Computed values

AuMg<sub>2</sub>Ba (space group R3m, No. 160), (11-20) surface plane, 9.6 Å film | HSE | work function φ: 2.84 eV
W<sub>3</sub>Ti (space group Immm, No. 71), (010) surface plane, 6.6 Å film | r²SCAN | mean nearest-neighbour distance: 2.691 Å | z<sub>max</sub> − z<sub>min</sub> of the slab's atomic positions: 4.474 Å | minimum distance between any two atoms: 2.669 Å
AlHf<sub>2</sub>B<sub>6</sub> (space group P6/mmm, No. 191), (10-10) surface plane, 13.9 Å film | GGA-PBEsol | work function φ: 4.37 eV
Zr2ZnSi (space group C2), Mo substituting for Zr (next to 3 Si and 4 Zn), 1 in 14 | SOGGA (remark: doubtful: it includes the strain energy of another functional's geometry) | energy of substitution: 1.35 eV
Pt<sub>2</sub>Hf<sub>2</sub>Se<sub>3</sub>Te<sub>5</sub> (space group Cm, No. 8), point defect Sb<sub>Te</sub> (site 4 of 5), 20% Sb | DFT-LDA | average DOS within approximately ±0.4 eV of the Fermi level: 0.294 states/eV per atom
PtY<sub>2</sub>Si, (001)-oriented slab, about 7 Å thick (on the ordered crystal's own axes), with La for the outermost Y | HSEsol+SOC | work function φ: 2.02 eV
ScKS<sub>2</sub> (space group R-3m, No. 166), (11-20) surface plane, 3.8 Å film | HSE | calculated energy gap: 3.89 eV
Ir2NiCu2Al5 (space group Amm2), (010) surface, 8.3 Å film | HSE | work function φ: 4.78 eV
La6ZnBi2 (space group P-62m) | GGA-PBEsol | average DOS within approximately ±0.2 eV of the Fermi level: 1.352 states/eV per atom | Voigt–Reuss–Hill shear modulus: 17.48 GPa | VRH-averaged elastic modulus E: 46.83 GPa | elastic tensor component C<sub>11</sub>: 68.87 GPa | elastic tensor component C<sub>12</sub>: 34.69 GPa | elastic tensor component C<sub>13</sub>: 42.46 GPa
AlZn<sub>2</sub>Mg<sub>2</sub>, (100)-oriented slab, about 13 Å thick (on the ordered crystal's own axes) | mBEEF | work function φ: 3.89 eV
Au<sub>2</sub>MgCa (space group R-3m, No. 166), (11-20) surface plane, 9.3 Å film | GGA-PBEsol | average DOS within approximately ±0.2 eV of the Fermi level: 0.432 states/eV per atom
NbHf<sub>4</sub>C<sub>2</sub>N<sub>3</sub> (space group Cm, No. 8), (010) surface plane, 6.8 Å film | HSE12s (remark: doubtful: it includes the strain energy of another functional's geometry) | E<sub>surf</sub>: 1.68 J m⁻²